DFT results

We ran DFT-r2SCAN on Ca2PtZn3 (space group P63/mmc) and found that its Fermi-level DOS including spin-orbit effects is 0.48 per eV per atom and its cohesive energy per atom with spin-orbit coupling (SOC) is 2.87 eV atom⁻¹.
When Mg₈Pt₂Zn (space group Immm) is calculated with DFT-r2SCAN, the Fermi-level DOS including spin-orbit effects is 0.34 per eV per atom and the cohesive energy per atom with spin-orbit coupling (SOC) is 2.74 eV atom⁻¹.
We ran DFT-r2SCAN on Mg2IrSn (space group P63/mmc) and found that its Fermi-level DOS including spin-orbit effects is 0.39 per eV per atom.
When B₃C₆I₅La₉ (space group Pmmn) is calculated with DFT-r2SCAN, the Fermi-level DOS including spin-orbit effects is 0.43 per eV per atom.
We ran DFT-r2SCAN on half-Heusler FeSbTi and found that its Fermi-level DOS including spin-orbit effects is 0.40 per eV per atom.
When As₄Hf₃NiPd₃ (space group Pm) is calculated with DFT-r2SCAN, the Fermi-level DOS including spin-orbit effects is 0.08 per eV per atom.
We ran r2SCAN+rVV10 on CS₃Te₃Y₈ (space group R3̄m) and found that its Fermi-level DOS including spin-orbit effects is 0.48 per eV per atom.
We ran DFT-r2SCAN on PdSn₃Y (space group I4mm) and found that its Fermi-level DOS including spin-orbit effects is 0.27 per eV per atom.
We ran DFT-r2SCAN on PtGa (space group Pnma) and found that its Fermi-level DOS including spin-orbit effects is 0.26 per eV per atom.
When Ga₅Ir₆Mn (space group Immm) is calculated with DFT-r2SCAN, the Fermi-level DOS including spin-orbit effects is 0.16 per eV per atom.
When Au₆MgTi (space group C2/m) is calculated with DFT-r2SCAN, the Fermi-level DOS including spin-orbit effects is 0.43 per eV per atom.
When Fe₂V₃W (space group P4/mmm) is calculated with DFT-r2SCAN, the Fermi-level DOS including spin-orbit effects is 0.71 per eV per atom and the cohesive energy per atom with spin-orbit coupling (SOC) is 5.16 eV atom⁻¹.
When Ba₃Bi₄ (space group Cmcm) is calculated with r2SCAN+rVV10, the Fermi-level DOS including spin-orbit effects is 0.28 per eV per atom.
When GePd₈Sb₂ (space group Immm) is calculated with DFT-r2SCAN, the Fermi-level DOS including spin-orbit effects is 0.32 per eV per atom.
When YbCu4Al8 (space group I4/mmm) is calculated with DFT-r2SCAN, the Fermi-level DOS including spin-orbit effects is 0.31 per eV per atom.
We ran DFT-r2SCAN on HfPtCuGa (space group F-43m) and found that its Fermi-level DOS including spin-orbit effects is 0.29 per eV per atom.
When Ba₃MgSn₃ (space group C2/m) is calculated with DFT-r2SCAN, the Fermi-level DOS including spin-orbit effects is 0.16 per eV per atom.
We ran DFT-r2SCAN on Au₄BaGe₁₂ (space group Im3̄) and found that its Fermi-level DOS including spin-orbit effects is 0.26 per eV per atom.
We ran DFT-r2SCAN on AsAuCa (space group P6₃/mmc) and found that its Fermi-level DOS including spin-orbit effects is 0.03 per eV per atom.
We ran DFT-r2SCAN on HfPt₄Si₂Y (space group Amm2) and found that its Fermi-level DOS including spin-orbit effects is 0.28 per eV per atom and its cohesive energy per atom with spin-orbit coupling (SOC) is 6.13 eV atom⁻¹.
We ran DFT-r2SCAN on Ca₂PtZn (space group P2₁/m) and found that its Fermi-level DOS including spin-orbit effects is 0.52 per eV per atom and its cohesive energy per atom with spin-orbit coupling (SOC) is 3.39 eV atom⁻¹.
When Ag₂Ba₃Pt (space group P2/m) is calculated with DFT-r2SCAN, the Fermi-level DOS including spin-orbit effects is 0.62 per eV per atom.
When RbKPaO4 (space group I4mm) is calculated with DFT-r2SCAN, the Fermi-level DOS including spin-orbit effects is 0.45 per eV per atom.
When HfPd₂Sn (space group P4/mmm) is calculated with DFT-r2SCAN, the Fermi-level DOS including spin-orbit effects is 0.23 per eV per atom.